Simulation summary

We ran vdW-DF3-opt2 on a (0 0 1) slab of Rb2HgGeSe4 (I-42m) (17.3 Å thick) and found that its work function Φ is 5.35 eV.

When a (1 0 0) slab of SrIr2Ge2 (I4/mmm) (8.4 Å thick) is calculated with DFT (r2SCAN) (remark: doubtful), the work function Φ is 4.01 eV.